According to ωB97X-D3(BJ), gaseous SnF3I⁻ (doublet, anion of: trifluoroiodotin) has a largest F-Sn-I angle of 153 degrees.